DFT results

At the binary-encounter-Bethe (BEB) theory on Hartree-Fock orbitals with an ωB97M-V threshold level, gaseous CrF5 (name: chromium pentafluoride) (remark: not checked against measurements; Hartree-Fock's electronic state may differ from DFT's) shows a total electron-impact ionization cross section at 15 eV of 0.0617 Å², a total electron-impact ionization cross section at 20 eV of 0.520 Å², a total electron-impact ionization cross section at 30 eV of 2.57 Å², a total electron-impact ionization cross section at 50 eV of 5.17 Å², a total electron-impact ionization cross section at 70 eV of 6.44 Å² and a total electron-impact ionization cross section at 100 eV of 7.20 Å².

At the binary-encounter-Bethe (BEB) theory on Hartree-Fock orbitals with an ωB97M-V threshold level, gaseous HfHF3 (name: trifluorohydridohafnium) (remark: not checked against measurements; Hartree-Fock's electronic state may differ from DFT's) shows a total electron-impact ionization cross section at 15 eV of 0.313 Å², a total electron-impact ionization cross section at 20 eV of 1.10 Å², a total electron-impact ionization cross section at 30 eV of 3.14 Å², a total electron-impact ionization cross section at 50 eV of 5.15 Å², a total electron-impact ionization cross section at 70 eV of 6.04 Å² and a total electron-impact ionization cross section at 100 eV of 6.43 Å².

According to binary-encounter-Bethe (BEB) theory on Hartree-Fock orbitals with an ωB97M-V threshold, gaseous WF5(NCO) (name: pentafluoro(isocyanato)tungsten) (remark: not checked against measurements; Hartree-Fock's electronic state may differ from DFT's) has a total electron-impact ionization cross section at 15 eV of 0.316 Å², a total electron-impact ionization cross section at 20 eV of 1.10 Å², a total electron-impact ionization cross section at 30 eV of 4.48 Å², a total electron-impact ionization cross section at 50 eV of 8.51 Å², a total electron-impact ionization cross section at 70 eV of 10.3 Å² and a total electron-impact ionization cross section at 100 eV of 11.3 Å².

According to binary-encounter-Bethe (BEB) theory on Hartree-Fock orbitals with an ωB97M-V threshold, gaseous POF (name: fluorooxophosphorus) (remark: not checked against measurements) has a total electron-impact ionization cross section at 15 eV of 0.227 Å², a total electron-impact ionization cross section at 20 eV of 0.975 Å², a total electron-impact ionization cross section at 30 eV of 2.51 Å², a total electron-impact ionization cross section at 50 eV of 4.06 Å², a total electron-impact ionization cross section at 70 eV of 4.63 Å² and a total electron-impact ionization cross section at 100 eV of 4.80 Å².

According to binary-encounter-Bethe (BEB) theory on Hartree-Fock orbitals with an ωB97M-V threshold, gaseous GeF3Cl (name: chlorotrifluorogermane) (remark: not checked against measurements) has a total electron-impact ionization cross section at 15 eV of 0.237 Å², a total electron-impact ionization cross section at 20 eV of 1.23 Å², a total electron-impact ionization cross section at 30 eV of 3.74 Å², a total electron-impact ionization cross section at 50 eV of 6.36 Å², a total electron-impact ionization cross section at 70 eV of 7.35 Å² and a total electron-impact ionization cross section at 100 eV of 7.67 Å².

At the binary-encounter-Bethe (BEB) theory on Hartree-Fock orbitals with an ωB97M-V threshold level, gaseous HfF2Cl2 (name: dichlorodifluorohafnium) (remark: not checked against measurements; Hartree-Fock's electronic state may differ from DFT's) shows a total electron-impact ionization cross section at 15 eV of 0.580 Å², a total electron-impact ionization cross section at 20 eV of 2.77 Å², a total electron-impact ionization cross section at 30 eV of 6.30 Å², a total electron-impact ionization cross section at 50 eV of 9.47 Å², a total electron-impact ionization cross section at 70 eV of 10.5 Å² and a total electron-impact ionization cross section at 100 eV of 10.6 Å².

At the binary-encounter-Bethe (BEB) theory on Hartree-Fock orbitals with an ωB97M-V threshold level, gaseous TaF4(OH) (name: tetrafluoro(hydroxo)tantalum) (remark: not checked against measurements; Hartree-Fock's electronic state may differ from DFT's) shows a total electron-impact ionization cross section at 15 eV of 0.0531 Å², a total electron-impact ionization cross section at 20 eV of 0.669 Å², a total electron-impact ionization cross section at 30 eV of 3.27 Å², a total electron-impact ionization cross section at 50 eV of 6.21 Å², a total electron-impact ionization cross section at 70 eV of 7.59 Å² and a total electron-impact ionization cross section at 100 eV of 8.33 Å².

According to binary-encounter-Bethe (BEB) theory on Hartree-Fock orbitals with an ωB97M-V threshold, gaseous CF3CH2CF3 (name: 1,1,1,3,3,3-hexafluoropropane) (remark: not checked against measurements; its ionization threshold is unsure) has a total electron-impact ionization cross section at 15 eV of 0.0429 Å², a total electron-impact ionization cross section at 20 eV of 0.606 Å², a total electron-impact ionization cross section at 30 eV of 3.46 Å², a total electron-impact ionization cross section at 50 eV of 7.27 Å², a total electron-impact ionization cross section at 70 eV of 9.06 Å² and a total electron-impact ionization cross section at 100 eV of 10.0 Å².